First-principles data

PBEsol gives SrSnS2F(100) surface [P4/nmm] (5.8 Å slab) a surface energy γ of 0.62 J m-2.

HSE06 gives Co substituting for Pd (4-fold site) in Pd2Si [P31m] (1 in 18) a substitutional energy of 1.60 eV.

LDA predicts that a neutral vacant Si site in PdAl4Si [I41/amd] (48-site supercell) has a DOS within ~0.4 eV of EF of 0.300 states/eV per atom.

GAM predicts that Mg substituting for Ni (4-fold site) in CuNi5Te8 [I-4m2] (1 out of 10) has a DOS within ~0.4 eV of EF of 0.686 states/eV per atom.

r2SCAN+SOC gives the (0001) surface of TaRh3 [P63/mmc] (11.0 Å film) a DOS within ~0.2 eV of EF of 1.128 states/eV per atom.

PBEsol gives K2In2IBr5 [P1] a hole conductivity effective mass (directional harmonic mean) of 0.768 m₀ and a ΔE_mix vs. R3 KInI3 and R3 KInBr3 of 4.135 meV per atom.

r²SCAN predicts that In2Al6AsSb7 [P3m1] has a lattice parameter a of 4.380 Å and a lattice constant c of 28.88 Å.

MACE-MPA-0 (machine-learned potential) gives MnFe2Ni3 [C2/m] a VRH shear modulus G of 79.95 GPa, a Young's modulus (Voigt–Reuss–Hill average) of 204.1 GPa, a Poisson's ratio νH in the Hill approximation of 0.277, a polycrystalline longitudinal elastic wave velocity vl of 5.588 km s⁻¹, a shear sound speed (polycrystalline) of 3.106 km s⁻¹ and an elastic Debye temperature θD of 457.0 K.